DFT results

With PBE0-D3(BJ)/SMD//B3LYP-D4, we obtain for the H2C2O4-mediated scission of the Ge–O bond of the GeO₂ cluster model Ge(OH)₃-OGe(OH)₃ in water (3 additional explicit water molecules, 1 M etchant, associative mechanism) (remark: this method missed its lab check; in ωB97M-V/SMD it lies below a neighboring minimum, so is no barrier from that side) a Gibbs energy of the second transition state relative to the separated reactants (H transfer, 25 °C) of 28.7 kJ/mol.
With HSE06 on r2SCAN+rVV10 geometries, we obtain for an antiparallel two-layer stack with SnSe₂ below, MgBr₂ above and atomic planes ordered AbC AcB from the bottom up (stacking listed bottom to top, anions in uppercase, layers strained to a common in-plane lattice constant) (remark: not checked against measurements) a valence band maximum relative to the vacuum above (at 0.25 of the way from Γ to M) of -6.452 eV, a share of the valence band maximum on layer 1 from the bottom of 100 %, a share of the valence band maximum on layer 2 from the bottom of 0.00 %, a conduction band minimum relative to the vacuum above (at M) of -4.965 eV, a share of the conduction band minimum on layer 1 from the bottom of 99 % and a share of the conduction band minimum on layer 2 from the bottom of 1 %.
With RPBE//rev-vdW-DF2, we obtain for the reaction CH3CH2OH* + Br* → CH3CH2O* + HBr* on Mo(110) precovered with 5.3 Br per nm² (1.12 nm² cell) (remark: not checked against measurements; the layer rearranges into a higher form than its reference, and a lower one may exist) a reaction energy (each species adsorbed separately) of 1.15 eV.
Calculations on the reaction SiH3N(CH3)2* → N(CH3)2* + SiH3* on Si-terminated CoSi2(111) precovered with 2.7 Me-amd per nm² (1.49 nm² cell, Me-amd: N,N'-dimethylacetamidinate) with harmonic transition-state theory on RPBE//rev-vdW-DF2 (remark: the layer has a lower arrangement that the search missed; the layer rearranges into a higher form than its reference, and a lower one may exist; only an estimate, as no saddle converged; may be too fast, as any rise to the separated fragments isn't counted) yield a log10 of the reaction probability per collision from the gas (300 °C, if the layer doesn't block it) of -31.3.